monoclinic In<sub>6</sub>Se<sub>3</sub>Te<sub>2</sub>S (No. 8), 2D form, number of layers: 2 / revPBE+D3(BJ) (remark: doubtful) / E<sub>vac</sub> − E<sub>CBM</sub> 4.2 eV
monoclinic Zn<sub>2</sub>Ga<sub>2</sub>InAlO<sub>8</sub> (No. 12) / MACE-MPA-0+D3(BJ) (machine-learned potential) / Debye temperature from elastic constants 532.1 K
monoclinic AlScGaInO<sub>6</sub> (No. 8) / PBE / E<sub>form</sub> -2.5 eV atom⁻¹
hexagonal ordered Mg<sub>1.5</sub>Zn<sub>0.5</sub>In (No. 189), H<sub>i</sub><sup>×</sup>, pure-element reservoirs, 36-atom supercell / PET-OMat-S (machine-learned potential) / E<sub>f</sub> 0.3 eV
wurtzite cadmium(II) oxide / SevenNet-0 (machine-learned potential) / E<sub>form</sub> -1.0 eV atom⁻¹ [measured: CdO (cubic, Fm-3m): formation enthalpy = -254.6 kJ/mol (293 K)]
tetragonal Hf<sub>4</sub>Sr<sub>2</sub>PbBaO<sub>12</sub> (No. 123) / r²SCAN (remark: doubtful: the cell and its end members may not have kept one structure) / energy relative to the composition-weighted average of BaSrHf<sub>2</sub>O<sub>6</sub> and PbSrHf<sub>2</sub>O<sub>6</sub> in their P4/mmm forms -0.131 meV per atom
cubic intermetallic PtCu<sub>3</sub> (No. 221), (111) face, 8.6-Å-thick slab / PBE (remark: doubtful) / electronic density of states near the Fermi level (within about 0.2 eV) 0.366 states/eV per atom
rhombohedral indium copper oxide InCu<sub>3</sub>O<sub>2</sub> (No. 166), Zn<sub>Cu</sub>, substitution level 1/12 / PBEsol / ΔE<sub>sub</sub> 0.0 eV
orthorhombic nickel palladium germanide NiPdGe<sub>2</sub> (No. 31), (100) face, 5.3-Å-thick slab / PBEsol / electronic density of states near the Fermi level (within about 0.2 eV) 0.452 states/eV per atom
rhombohedral intermetallic NiCu<sub>3</sub> (No. 166), (11-20) face, 5.0-Å-thick slab / PBEsol / electronic density of states near the Fermi level (within about 0.2 eV) 0.741 states/eV per atom / spin polarization around the Fermi energy -37.86 % / maximum spin magnetic moment on a single atom 0.426 μ_B
cubic barium titanium tin oxide Ba<sub>2</sub>TiSnO<sub>6</sub> (No. 225), Bi<sub>Sn</sub>, substitution level 1/4 / vdW-DF (remark: doubtful: it includes the strain energy of another functional's geometry) / ΔE<sub>sub</sub> 2.5 eV
rhombohedral magnesium nickel oxide MgNiO<sub>2</sub> (No. 166), (10-10) face, 5.2-Å-thick slab / PBE / magnetization M 0.3 Bohr magnetons per atom